formula & space group & case & functional & result \\
\hline
AlZr4N3 & P63/mmc & - & phonons alone in r2SCAN, at 300 K & electronic mean free path ℓ at T = 300 K calculated with r²SCAN 5.1 nm \\
TiFe$_2$B$_4$ (001) surface & Immm & - & r²SCAN & E$_{surf}$ 2.55 J/m² \\
ZnAlSbTe & Pmc21 & - & r²SCAN & calculated band gap 1.68 eV \\
TlSbTeO6 & Imma & no spin & r²SCAN & formation energy from the elements -1.27 eV atom⁻¹ \\
Sc$_5$Tc$_2$C$_7$ & Cmmm & - & anisotropic Eliashberg theory in r2SCAN & superconducting transition temperature from anisotropic Eliashberg theory with the r2SCAN functional 0.0 K \\
BaBi2Nb2O9 & I4/mmm & - & r²SCAN & mass per unit volume 7.67 g/cm3; ΔE vs. competing phases 21 meV atom⁻¹; cohesive energy 5.67 eV atom⁻¹ \\
arsenopyrite-type RuSbTe & P2$_1$/c & - & r2SCAN+rVV10 & r2SCAN phonon thermal conductivity in the a direction at 300 K from Boltzmann transport theory 18.88 W/(m·K); κ$_{lat}$,b (300 K, BTE, r2SCAN) 19.50 W/(m·K); c-axis κ$_{lat}$ at 300 K from first-principles Boltzmann transport (r²SCAN) 19.48 W/(m·K); Λ$_{50}$ at 300 K (phonon BTE, r2SCAN) 94.1 nm; isotopically pure average lattice thermal conductivity at 300 K (r2SCAN, BTE) 20.15 W/(m·K); Γ$_{4ph}$/Γ$_{total}$ of heat-carrying phonons at 300 K (r2SCAN, BTE) 2.8 % \\
Ga-jadeite (NaGaSi$_2$O$_6$) & - & - & harmonic phonons in HSE06 (as a correction to r2SCAN's) & per-axis RMS thermal displacement of O atoms at 298 K from HSE06 0.078 Å; average O phonon frequency (HSE06) 524 cm-1 \\